Calculated properties

Compound; System; Theory; Remark; Result
Rh(acac)3(ads) → Rh(acac)2(ads) + acac(ads) on CH3-precovered Rh(211) (0.6 CH3/nm²); 1.78 nm² cell, acac: acetylacetonate; harmonic transition-state theory on RPBE//rev-vdW-DF2; "DFT didn't follow the whole path; may be too fast, as any rise to the separated fragments isn't counted"; "log10 of the rate constant of the forward reaction in s⁻¹ at 200 °C -2.6; log10 of the rate constant of the forward reaction in s⁻¹ at 300 °C 0.1; log10 of the rate constant of the forward reaction in s⁻¹ at 400 °C 2.0"
reaction Cu(hfac)(cod)* → Cu(cyclo[CH2CH2CHCHCH2CHCHCH])(hfac)* + H* on Al-terminated θ-CuAl2(001) precovered with 13.7 H per nm²; 1.83 nm² cell, cod: 1,5-cyclooctadiene, hfac: hexafluoroacetylacetonate; harmonic transition-state theory on rev-vdW-DF2; "this method missed its lab check on clean surfaces' barriers; the surface itself rearranges; the layer rearranges into a higher form than its reference, and a lower one may exist; an adsorbed state may be short-lived; it may split as it lands; may include a further rebuilding of the surface; may be too fast, as any rise to the separated fragments isn't counted"; "log10 of the rate constant of the forward reaction in s⁻¹ at 200 °C -5.5; log10 of the rate constant of the forward reaction in s⁻¹ at 300 °C -2.3; log10 of the rate constant of the forward reaction in s⁻¹ at 400 °C 0.1"
splitting of surface-bound CH3OH into surface-bound CH3O and one hydrogen adatom on the silicon/titanium-terminated (131) face of C54 TiSi2 (a-axis shortest, c-axis longest); -; harmonic transition-state theory on r2SCAN+rVV10//rev-vdW-DF2; the same calculation in rev-vdW-DF2 missed its lab check on barriers; "log10 of the rate constant of the forward reaction in s⁻¹ at 200 °C 9.4; log10 of the rate constant of the forward reaction in s⁻¹ at 300 °C 10.1; log10 of the rate constant of the forward reaction in s⁻¹ at 400 °C 10.5; log10(k_rev/s⁻¹) at 300 °C, per site at unit coverages 2.7; log10 of the reactive uptake coefficient per gas-surface collision at T = 300 °C 0.0"
OCHC(C)CHO(a) → CCCHO(a) + HCO(a) on the iridium (100) surface; -; harmonic transition-state theory on rev-vdW-DF2; this method missed its lab check on barriers; "log10 of the rate constant of the forward reaction in s⁻¹ at 200 °C 3.1; log10 of the rate constant of the forward reaction in s⁻¹ at 300 °C 4.7; log10 of the rate constant of the forward reaction in s⁻¹ at 400 °C 5.9; log10(k_rev/s⁻¹) at 300 °C, per site at unit coverages 3.1"
the reaction acac* → CH3C(CH)O* + CH3CO* on Cu(111); acac: acetylacetonate; harmonic transition-state theory on rev-vdW-DF2; this method missed its lab check on barriers; log10 of the rate constant of the forward reaction in s⁻¹ at 200 °C -0.8
dissociation of adsorbed SiI3 into adsorbed SiI2 and I on Ni/Si-terminated NiSi(010) (b < a < c setting); -; harmonic transition-state theory on rev-vdW-DF2; "this method missed its lab check on barriers; an adsorbate has partly split"; "log10 of the rate constant of the forward reaction in s⁻¹ at 200 °C 10.4; log10 of the rate constant of the forward reaction in s⁻¹ at 300 °C 10.7; log10 of the rate constant of the forward reaction in s⁻¹ at 400 °C 10.9"
reaction C2H6* → 2 CH3* on Al/Cu-terminated η2-CuAl(001) (axes b < c < a); -; harmonic transition-state theory on RPBE//rev-vdW-DF2; the reactant is unbound in this method, so this means little; "log10 of the rate constant of the forward reaction in s⁻¹ at 200 °C -10.0; log10 of the rate constant of the forward reaction in s⁻¹ at 300 °C -6.0; log10 of the rate constant of the forward reaction in s⁻¹ at 400 °C -3.1"
the reaction Mo((CH3)3CN)2(N(CH3)2)2* → Mo((CH3)3CN)(N(CH3)2)2* + (CH3)3CN* on Mo(110) precovered with 5.7 CH3 per nm²; 1.75 nm² cell; harmonic transition-state theory on r2SCAN+rVV10//rev-vdW-DF2; "the same calculation in rev-vdW-DF2 missed its lab check on clean surfaces' barriers; getting through the layer probably has a higher barrier; may be too fast, as any rise to the separated fragments isn't counted"; "log10 of the rate constant of the forward reaction in s⁻¹ at 200 °C 1.1; log10 of the rate constant of the forward reaction in s⁻¹ at 300 °C 2.0; log10 of the rate constant of the forward reaction in s⁻¹ at 400 °C 2.6; log10 of the reactive sticking coefficient at 300 °C, neglecting site blocking by the layer -8.8"